Crystal, Space group, Functional, Result
PuCs2O4, I4/mmm, r2SCAN+U, energy above the ground-state hull 0.0 meV per atom; density 6.64 g/cm³
C13H8AgF3N2O3S2, P-1, r2SCAN+rVV10, average Bader volume of Ag 22.0 Å³; average Bader volume of C 9.8 Å³; average Bader volume of O 17.1 Å³; average Bader volume of N 13.1 Å³; average Bader volume of H 6.1 Å³; average Bader volume of S 13.5 Å³
ScZrGa3, Cmcm, DFT (r2SCAN), 4p orbital population per Ga atom (occupied states) 2.3; Ga 4p-band center vs. EF (occupied states) -3.27 eV
ZrTiTaNb, F-43m, DFT (r2SCAN), average QTAIM charge of Zr 0.77 e; average QTAIM charge of Ti 0.77 e; average QTAIM charge of Ta -0.94 e; average QTAIM charge of Nb -0.60 e